{"formula": "MoMn2P12 (molybdenum manganese phosphide)", "sg": "No. 15", "xc": "r²SCAN", "magnetic moment per atom [Bohr magnetons per atom]": 0.0}
{"formula": "(NH4)2VOF4·H2O", "sg": "No. 14", "xc": "r2SCAN+U+rVV10", "magnetic moment per atom [Bohr magnetons per atom]": 0.1}